Computed values

At the DD-PBE0 on HSE06 geometries level, N on O's site next to a vacancy of Al in alpha-Al2O3 [R-3c] (charge -3, spin 1/2, about C1 symmetry, nucleus: Al with 6 O at 1.91 to 1.92 Å, part of the defect, 3.71 Å from the atom with the most spin) shows a ²⁷Al quadrupolar coupling constant of 3.91 MHz and a site spin magnetisation (Voronoi-cell integration) of 0.000 electrons.